DFT results

r2SCAN predicts that orthorhombic Pm₂UO₆ (Immm) has a mean atoms-in-molecules (AIM) charge on Pm of 2.24 e, a mean atoms-in-molecules (AIM) charge on U of 2.98 e and a mean atoms-in-molecules (AIM) charge on O of -1.24 e.
r2SCAN gives cubic La₄Rh₇Ga₆ (Im-3m) a mean atoms-in-molecules (AIM) charge on La of 1.52 e, a mean atoms-in-molecules (AIM) charge on Rh of -0.86 e and a mean atoms-in-molecules (AIM) charge on Ga of -0.01 e.
r2SCAN gives tetragonal V₂Pt₉Zn (P4/mmm) a mean atoms-in-molecules (AIM) charge on V of 1.44 e, a mean atoms-in-molecules (AIM) charge on Pt of -0.40 e and a mean atoms-in-molecules (AIM) charge on Zn of 0.76 e.
r2SCAN predicts that tetragonal TiMnRhAl (I-4m2) has a mean atoms-in-molecules (AIM) charge on Ti of 1.33 e, a mean atoms-in-molecules (AIM) charge on Mn of -0.14 e, a mean atoms-in-molecules (AIM) charge on Rh of -2.39 e and a mean atoms-in-molecules (AIM) charge on Al of 1.21 e.
r2SCAN predicts that cubic Mg₁₃Al₁₆ (I-43m) has a mean atoms-in-molecules (AIM) charge on Mg of 1.43 e and a mean atoms-in-molecules (AIM) charge on Al of -1.16 e.
r2SCAN predicts that Gd3NbO4S3 (Pna21) has a mean atoms-in-molecules (AIM) charge on Gd of 2.08 e, a mean atoms-in-molecules (AIM) charge on Nb of 2.64 e, a mean atoms-in-molecules (AIM) charge on O of -1.27 e and a mean atoms-in-molecules (AIM) charge on S of -1.27 e.
r2SCAN gives orthorhombic Ba₂In₅Sn₃ (Ibam) a mean atoms-in-molecules (AIM) charge on Ba of 1.31 e, a mean atoms-in-molecules (AIM) charge on In of -0.19 e and a mean atoms-in-molecules (AIM) charge on Sn of -0.56 e.
r2SCAN predicts that Hf4GePN2 (P-6m2) has a mean atoms-in-molecules (AIM) charge on Hf of 1.73 e, a mean atoms-in-molecules (AIM) charge on Ge of -1.27 e, a mean atoms-in-molecules (AIM) charge on P of -1.65 e and a mean atoms-in-molecules (AIM) charge on N of -2.01 e.
r2SCAN+rVV10 predicts that C9H9FN2O (P-1) has a mean atoms-in-molecules (AIM) charge on C of 0.29 e, a mean atoms-in-molecules (AIM) charge on H of 0.12 e, a mean atoms-in-molecules (AIM) charge on O of -1.24 e, a mean atoms-in-molecules (AIM) charge on N of -0.85 e and a mean atoms-in-molecules (AIM) charge on F of -0.70 e.
r2SCAN predicts that monoclinic CoRh₃As₄ (Pm) has a mean atoms-in-molecules (AIM) charge on Co of 0.30 e, a mean atoms-in-molecules (AIM) charge on Rh of -0.11 e and a mean atoms-in-molecules (AIM) charge on As of 0.01 e.
r2SCAN predicts that BiCuNiSe3 (P212121) has a mean atoms-in-molecules (AIM) charge on Bi of 0.97 e, a mean atoms-in-molecules (AIM) charge on Cu of 0.43 e, a mean atoms-in-molecules (AIM) charge on Ni of 0.34 e and a mean atoms-in-molecules (AIM) charge on Se of -0.58 e.
r2SCAN gives tetragonal W₂GaSi₃ (P4mm) a mean atoms-in-molecules (AIM) charge on W of 0.14 e, a mean atoms-in-molecules (AIM) charge on Ga of 0.11 e and a mean atoms-in-molecules (AIM) charge on Si of -0.13 e.